First-principles data

r2SCAN+rVV10 predicts that ordered WSe0.5Te1.5 (No. 6) has an electronic DOS in a window of about ±0.2 eV centered on the Fermi energy of 0.173 states/eV per atom. MS-B86bl predicts that the Co2Al3 (10-11) surface (No. 166) (film thickness 9.4 Å) has an electronic DOS in a window of about ±0.2 eV centered on the Fermi energy of 0.443 states/eV per atom, a degree of spin polarisation around EF of 7.20 % and a largest on-site spin moment of 1.726 Bohr magnetons.